Calculated properties

Au adatom on Pd(111) by transition-state theory on RPBE with PBEsol's prefactor (remark: the same calculation in r2SCAN+rVV10 missed its lab check on barriers; the slab's magnetism may be an artefact) => Γ_hop per path in the easiest direction at 25 °C 1.8e+10 s⁻¹, Γ_hop per path in the easiest direction at 100 °C 4.3e+10 s⁻¹